First-principles data

V5Co [Cmmm, no. 65] / r2SCAN / average volume per atom: 13 Å³/atom
PbClI [P3m1, no. 156], 2D slab, 3-layer slab / HSE06 (remark: doubtful) / electron affinity χ: 3.6 eV
Cs3PdH5 [P4/mbm], neutral Cs vacancy (10-fold site), 36-atom cell / r2SCAN+rVV10 / maximum site-projected spin moment: 0.103 μ_B
PtPd3P [C2/m], (100) surface, 10.9 Å film / r2SCAN / specific surface energy: 1.5 J/m2